Calculated properties

Y6As2SbBi3 (space group P-1), neutral Y vacancy (next to 2 As, 3 Bi and 1 Sb), 36-atom cell, from the pure elements
functional: r2SCAN+D3(BJ)
formation energy: 5.02 eV

InGa2AlP4 (space group I-4), neutral In-on-Ga antisite (site 1 of 2), 40-atom cell
functional: DD-r2SCANH
computed largest gap near EF: 2.455 eV
computed E_LUMO − E_HOMO: 2.455 eV

InGa3 (space group P4mm), Mg substituting for In, 1 in 8
functional: PET-OMat-S (machine-learned potential)
remark: doubtful: it relaxed to a cell whose proportions differ from the given one's by over 8%
substitution energy E_sub: -0.57 eV

triclinic La6As2P3Se (space group P-1)
functional: PBEsol
mean density of states in a window of roughly ±0.4 eV centred on EF: 0.231 states/eV per atom

hexagonal Cu6Mg6Ca (space group P6/mmm), neutral Cu vacancy defect (Vac_{Cu}), supercell size: 39 atoms
functional: PBEsol
mean density of states in a window of roughly ±0.4 eV centred on EF: 0.415 states/eV per atom

tetragonal BiLu2O2 (space group I4/mmm)
functional: PBEsol
second-order elastic constant C33: 123.3 GPa
second-order elastic constant C44: 24.79 GPa
νH: 0.297
vL (polycrystal): 3.490 km/s
shear sound speed (polycrystalline): 1.875 km/s
Debye temperature ΘD from the average sound velocity: 235.3 K

orthorhombic ordered PbS0.125Se0.75Te0.125 (space group Cmmm), neutral antisite Te on the Pb sublattice (Te_{Pb}) (next to 6 Se), supercell size: 32 atoms
functional: LDA
remark: doubtful
M_tot per cell: 0.444 μB
maximum site-projected spin moment: 0.264 μB

monoclinic Ni6PtCo2Fe3 (space group Pm)
functional: PBEsol
formation energy from the elements: -0.05 eV per atom